DFT results

formula & space group & method & result \\
\hline
BiPtBa & C2/m & r2SCAN+rVV10 & main component V_zz of the EFG tensor at Pt 29.5 ×10²¹ V/m²; asymmetry parameter of the electric field gradient at Pt 0.69 \\
K2AuTaSe4 & Fddd & r2SCAN+rVV10 & main component V_zz of the EFG tensor at Au -13.4 ×10²¹ V/m²; asymmetry parameter of the electric field gradient at Au 0.12 \\